We ran rev-vdW-DF2 on a N-on-S substitution (site 5 of 10) in tantalum niobium molybdenum sulfide (Ta₂NbMo₂S₁₀) in P1, no. 1 (1 in 20) and found that its D(E) averaged from about 0.4 eV below to about 0.4 eV above EF is 0.355 states/eV per atom.

When Ti4CrCN4 in C2/m is calculated with r2SCAN+rVV10 (remark: not the ground state; doubtful: the average over energy may be far from the value at the Fermi level itself, and can even change the other way), the D(E) averaged from about 0.4 eV below to about 0.4 eV above EF is 0.361 states/eV per atom.

We ran rVV10 on niobium vanadium nitride (NbVN₂) in P6̄m2, no. 187 and found that its D(E) averaged from about 0.4 eV below to about 0.4 eV above EF is 0.357 states/eV per atom.

When intermetallic Ti₃V₅Cr₁₆ in P4̄3m, no. 215 is calculated with r2SCAN, the D(E) averaged from about 0.4 eV below to about 0.4 eV above EF is 0.868 states/eV per atom and the ΔH_mix relative to TiCr₂ (Fd3̄m) and VCr₂ (Fd3̄m) is -9.540 meV per atom.

When Ti₄BN₂ in Cmcm, no. 63 is calculated with HSE03, the D(E) averaged from about 0.4 eV below to about 0.4 eV above EF is 0.337 states/eV per atom.

We ran PBEsol on a neutral Zn antisite on the Au site (14-fold site) in intermetallic SrAu₁₀Zn₂ in P1̄, no. 2 (26-atom cell) and found that its D(E) averaged from about 0.4 eV below to about 0.4 eV above EF is 0.297 states/eV per atom.

When a Se-on-P substitution in titanium phosphide (Ti₄P₃) in I4̄3d, no. 220 (1 in 12) is calculated with mBEEF, the D(E) averaged from about 0.4 eV below to about 0.4 eV above EF is 0.689 states/eV per atom.

When a neutral Ge-on-Mg antisite in Mg3NiIn3Ge2 in P31m (27-atom cell) is calculated with GAM, the D(E) averaged from about 0.4 eV below to about 0.4 eV above EF is 0.365 states/eV per atom.

When a neutral Pt vacancy (site 4 of 5) in VMoPt14 in P4/mmm (32-atom cell) is calculated with TASK, the D(E) averaged from about 0.4 eV below to about 0.4 eV above EF is 0.918 states/eV per atom, the degree of spin polarisation around EF is 19.49 %, the total magnetization of the cell is 2.253 μ_B and the largest local spin magnetic moment μ_spin is 1.823 μ_B.

We ran SCAN+rVV10 on ZrMo2N3 in P63/mcm and found that its D(E) averaged from about 0.4 eV below to about 0.4 eV above EF is 0.452 states/eV per atom.

We ran HISS on a Se-on-Sb substitution (site 3 of 3) in gallium aluminum antimonide (Ga₄AlSb₅) in F222, no. 22 (1 in 15) and found that its D(E) averaged from about 0.4 eV below to about 0.4 eV above EF is 0.318 states/eV per atom.

We ran HSE06 on Se substituting for Br (next to 3 Sc and 1 Y) in Y2Sc2BBr5 in C2/m (1 in 15) (remark: doubtful: the average over energy may be far from the value at the Fermi level itself, and can even change the other way) and found that its D(E) averaged from about 0.4 eV below to about 0.4 eV above EF is 0.294 states/eV per atom.

We ran r2SCAN+D3(BJ)+SOC on a neutral Hf antisite on the Zr site (site 2 of 4) in HfZr₄Se₇Te₃ in P3m1, no. 156 (45-atom cell) and found that its D(E) averaged from about 0.4 eV below to about 0.4 eV above EF is 0.208 states/eV per atom.

We ran PBEsol on hafnium tin germanide (Hf₄SnGe) in P4/mcc, no. 124 and found that its D(E) averaged from about 0.4 eV below to about 0.4 eV above EF is 0.493 states/eV per atom.

We ran r2SCAN+SOC on the neutral N interstitial in intermetallic NbRu₅NiAl₅ in I4̄m2, no. 119 (24-atom cell) and found that its D(E) averaged from about 0.4 eV below to about 0.4 eV above EF is 0.230 states/eV per atom.

When B substituting for C in Ti3C2Si in P63/mmc (1 in 16) is calculated with LDA, the D(E) averaged from about 0.4 eV below to about 0.4 eV above EF is 0.301 states/eV per atom.